Formula  System  Theory  Valence band maximum below the vacuum level [eV]
Si (silicon)  (1 1 1) facet, 12.6 Å thick hydrogen-passivated film  GGA-PBE  4.78